ωB97M-V//ωB97X-D3(BJ) run on gaseous Mo(NtBu)2F2, name: bis(tert-butylimido)difluoromolybdenum finished: change in the cation's energy on relaxing from the neutral's geometry = -0.67 eV, change in the anion's energy on relaxing from the neutral's geometry = -0.99 eV